Q: What does r2SCAN meta-GGA give for fluorite-type lutetium dihydride (biaxially strained by +2.25% in the (001) plane, cell otherwise fixed)?
A: The mean density of states in a window of roughly ±0.2 eV centred on E$_F$ is 0.187 states/eV per atom, the average electron speed at the Fermi level is 7.563 10⁵ m/s, the ħω_p (directional average) is 5.145 eV, the ab-plane unscreened plasma frequency is 5.162 eV, the free-carrier plasma energy in the c direction is 5.113 eV and the direction-averaged ρλ is 14.36 10⁻¹⁶ Ω m².

Task: estimate the DFT-LDA result for HfZrC$_2$ [P4/mmm, tetragonal].
Answer: mean density of states in a window of roughly ±0.2 eV centred on E$_F$ 0.143 states/eV per atom

Q: What does DFT-LDA give for AuAgI$_2$ [I4/mcm, tetragonal]?
A: The mean density of states in a window of roughly ±0.2 eV centred on E$_F$ is 0.684 states/eV per atom.

Task: estimate the WC result for Cu [Fm-3m] (-0.8% biaxial strain in the (001) plane).
Answer: mean density of states in a window of roughly ±0.2 eV centred on E$_F$ 0.297 states/eV per atom, average electron speed at the Fermi level 10.90 10⁵ m/s, ħω_p (directional average) 9.132 eV, ab-plane unscreened plasma frequency 9.128 eV, free-carrier plasma energy in the c direction 9.140 eV and direction-averaged ρλ 6.479 10⁻¹⁶ Ω m²
When unstrained Cu (Fm-3m) is measured, the plasma energy is 9.3 eV (optical constants) and the plasma energy is 9.3 eV (bulk).

Q: What does GGA-PBEsol give for C54 TiSi2 [Fddd] (-1% biaxial strain in the (001) plane)?
A: The mean density of states in a window of roughly ±0.2 eV centred on E$_F$ is 0.362 states/eV per atom, the ħω_p (directional average) is 5.190 eV, the direction-averaged ρλ is 12.01 10⁻¹⁶ Ω m², the strain energy per atom is 3.217 meV atom⁻¹ and the half-trace of the in-plane stress tensor (compression negative) is -3.778 GPa.
In experiments on unstrained TiSi2 (Fddd), the plasma energy is 4.2 eV (optical).

Task: estimate the r2SCAN meta-GGA result for Rh$_2$SrGe$_2$ [I4/mmm, tetragonal].
Answer: mean density of states in a window of roughly ±0.2 eV centred on E$_F$ 0.273 states/eV per atom

Task: estimate the r2SCAN+SOC result for NbTiC [P3m1, trigonal].
Answer: mean density of states in a window of roughly ±0.2 eV centred on E$_F$ 0.940 states/eV per atom and average electron speed at the Fermi level 2.705 10⁵ m/s

Q: What does r2SCAN meta-GGA give for rocksalt lanthanum antimonide?
A: The mean density of states in a window of roughly ±0.2 eV centred on E$_F$ is 0.071 states/eV per atom.